DFT results

We ran PET-OMat-S (machine-learned potential) on AlCu<sub>2</sub>Ni (space group R3m) and found that its shear modulus (Hill average) is 48.71 GPa, its Young's modulus (Hill average) is 130.5 GPa, its elastic constant C11 is 202.8 GPa, its elastic constant C12 is 96.59 GPa, its elastic constant C13 is 92.34 GPa and its elastic constant C33 is 257.4 GPa.
When Sn<sub>6</sub>Se<sub>5</sub> (space group C2/m) is calculated with PET-OMAD-S (machine-learned potential), the shear modulus (Hill average) is 12.70 GPa, the Young's modulus (Hill average) is 34.08 GPa, the highest zone-centre vibration of the computed cell is 143.4 cm⁻¹, the Poisson's ratio (Hill average) is 0.342, the longitudinal speed of sound in a polycrystal is 2.874 km/s and the transverse speed of sound in a polycrystal is 1.409 km/s.
We ran PET-OMat-S (machine-learned potential) on ZnHf<sub>5</sub> (space group Cmmm) and found that its shear modulus (Hill average) is 42.62 GPa, its Young's modulus (Hill average) is 111.0 GPa, its Poisson's ratio (Hill average) is 0.303, its longitudinal speed of sound in a polycrystal is 3.451 km/s, its transverse speed of sound in a polycrystal is 1.835 km/s and its elastic Debye temperature is 221.5 K.
We ran DFT-PBEsol on InCdAsS (space group R3m) and found that its shear modulus (Hill average) is 22.22 GPa, its Young's modulus (Hill average) is 59.04 GPa, its elastic constant C11 is 93.65 GPa, its elastic constant C12 is 42.57 GPa, its elastic constant C13 is 36.15 GPa and its elastic constant C33 is 98.86 GPa.
When Bi<sub>2</sub>GaBa<sub>7</sub>O<sub>2</sub> (space group I4/mmm) is calculated with SevenNet-0 (machine-learned potential), the shear modulus (Hill average) is 10.82 GPa, the Young's modulus (Hill average) is 29.31 GPa, the elastic constant C11 is 50.44 GPa, the elastic constant C12 is 31.74 GPa, the elastic constant C13 is 27.53 GPa and the elastic constant C33 is 35.49 GPa.
When NiMn<sub>3</sub>Ta<sub>2</sub> (space group P6<sub>3</sub>/mmc) is calculated with MACE-MPA-0 (machine-learned potential), the shear modulus (Hill average) is 75.33 GPa, the Young's modulus (Hill average) is 202.8 GPa, the elastic constant C11 is 331.3 GPa, the elastic constant C12 is 202.8 GPa, the elastic constant C13 is 134.1 GPa and the elastic constant C33 is 370.1 GPa.
We ran DFT-PBEsol on Zr4CoAg (space group P4/mcc) and found that its shear modulus (Hill average) is 19.03 GPa, its Young's modulus (Hill average) is 54.19 GPa, its elastic constant C11 is 155.1 GPa, its elastic constant C12 is 121.5 GPa, its elastic constant C13 is 85.34 GPa and its elastic constant C33 is 170.6 GPa.
We ran EAM (force field) on Ni<sub>2</sub>Mo (space group P6/mmm) and found that its shear modulus (Hill average) is 48.42 GPa, its Young's modulus (Hill average) is 129.2 GPa, its elastic constant C11 is 222.5 GPa, its elastic constant C12 is 102.7 GPa, its elastic constant C13 is 65.61 GPa and its elastic constant C33 is 256.1 GPa.
When BaSr3Se3Te (space group Pmmm) is calculated with MACE-MPA-0 (machine-learned potential), the shear modulus (Hill average) is 23.66 GPa, the Young's modulus (Hill average) is 58.59 GPa, the highest zone-centre vibration of the computed cell is 145.3 cm⁻¹, the energy of mixing from Ba4Se3Te and Sr4Se3Te in the Pmmm structure is 5.301 meV/atom, the Poisson's ratio (Hill average) is 0.238 and the longitudinal speed of sound in a polycrystal is 3.867 km/s.
When Co<sub>2</sub>Cr<sub>2</sub>VTa<sub>3</sub> (space group I4mm) is calculated with PET-OMat-S (machine-learned potential), the shear modulus (Hill average) is 68.40 GPa, the Young's modulus (Hill average) is 184.8 GPa, the highest zone-centre vibration of the computed cell is 295.6 cm⁻¹, the energy of mixing from Ta2CrCo and V2CrCo in the P4/mmm structure is 19.36 meV/atom, the Poisson's ratio (Hill average) is 0.351 and the longitudinal speed of sound in a polycrystal is 4.965 km/s.
When Al<sub>3</sub>Ti<sub>2</sub>Zr<sub>3</sub> (space group C2) is calculated with EAM (force field), the shear modulus (Hill average) is 16.33 GPa, the Young's modulus (Hill average) is 46.05 GPa, the highest zone-centre vibration of the computed cell is 253.1 cm⁻¹, the energy of mixing from Ti5Al3 and Zr5Al3 in the Fmmm structure is -29.64 meV/atom, the Poisson's ratio (Hill average) is 0.410 and the longitudinal speed of sound in a polycrystal is 4.792 km/s.
We ran PET-OMAD-S (machine-learned potential) on Ag<sub>4</sub>BaSb<sub>2</sub> (space group P4<sub>2</sub>/mnm) and found that its shear modulus (Hill average) is 16.08 GPa, its Young's modulus (Hill average) is 44.40 GPa, its elastic constant C11 is 69.79 GPa, its elastic constant C12 is 60.41 GPa, its elastic constant C13 is 50.06 GPa and its elastic constant C33 is 102.2 GPa.